| formula | space group | case | functional | remark | result |
|---|---|---|---|---|---|
| one extra Sc atom in organosilicate glass (SiCOH) with a 1:1 methyl:Si ratio | - | q = 0, average of the lowest-energy sites of the cells | r2SCAN | the glass is a bond-switching model | Sc Bader charge 1.62 e; M_tot 1 μB |
| rock salt MgO | - | complex formed by scandium incorporated on the magnesium sublattice and nitrogen incorporated on the oxygen sublattice, charge 0, atom: Sc with 1 N at 2.00 Å and 5 O at 2.14 to 2.22 Å, part of the defect | r2SCAN | - | QTAIM atomic charge of Sc in the ground state 1.93 e |
| alpha-GaN | - | complex formed by scandium incorporated on the gallium sublattice and beryllium incorporated on the gallium sublattice, charge -1, atom: Sc with 4 N at 2.04 to 2.11 Å, part of the defect | r2SCAN | - | QTAIM atomic charge of Sc in the ground state 1.87 e |
| cubic Sc2O3 | Ia-3 | vacancy of O next to interstitial H, charge -1, atom: Sc with 1 H at 1.99 Å and 5 O at 2.08 to 2.26 Å, 2.0 Å from the defect | r2SCAN | leaves out electrons in basins with no nucleus | QTAIM atomic charge of Sc in the ground state 1.86 e; change in Sc Bader charge relative to the perfect crystal -0.21 e |